DFT results

Crystal & Space group & System & Functional & Volume [Å³/atom] \\
\hline
Zn4SiGe3N8 & P1 & +2.4% uniaxial strain along [010] & PET-OMAD-S (machine-learned potential) & 11.8 \\